First-principles data

RuCoNi (010) (P21/m), 5.1 Å thick film; MACE-MPA-0 (machine-learned potential); surface energy σ 2.48 J/m^2
AlGa5As6 (010) (Cm), 18.3 Å thick film; PET-OMat-S (machine-learned potential); surface energy σ 0.54 J/m^2